compound  symmetry  theory  electron band mass [mₑ]
Mg3FeCr8O16  P1  r²SCAN+U  3.00